{"compound": "Cu3Au-type ScPt3", "method": "DFT-r2SCAN", "electronic density of states near the Fermi level (within about 0.2 eV) [states/eV per atom]": 0.653, "average Fermi velocity [10⁵ m/s]": 4.140}
{"compound": "Pt", "system": "+2.4% equibiaxial strain in (111), other strain components zero", "method": "DFT-PBE", "density of states at the Fermi level [states/eV per atom]": 1.962, "average Fermi velocity [10⁵ m/s]": 4.047}